Simulation summary

Q: What does r²SCAN+rVV10 give for UTe₂Br (space group C2/m)?
A: The states at Fermi level with spin-orbit coupling is 0.37 per eV per atom.

Task: estimate the r2SCAN result for La2Cu3AuSn4 (space group P-4m2).
Answer: states at Fermi level with spin-orbit coupling 0.37 per eV per atom